Compound & Symmetry & Functional & Result \\
\hline
monoclinic BiSb$_{3}$S$_{2}$Se$_{4}$ & Pm, no. 6 & DD-r2SCANH & theoretical band gap 0.88 eV \\
Fe7Pt3Ni2 & P2/m & N12 & mean density of states in a window of roughly ±0.4 eV centred on E$_{F}$ 1.013 states/eV per atom; spin polarisation near the Fermi level -36.43 %; maximum atom-resolved spin moment 2.609 μ_B \\